DFT results

Q: What does HSEsol give for AuCuSi2Y(100) (space group I-4m2, #119) (8.1 Å film)?
A: The calculated band gap is 0.00 eV.

Q: What does HSE06 give for As4Ga4InN(010) (space group Cm, #8) (3.9 Å film)?
A: The calculated band gap is 2.61 eV.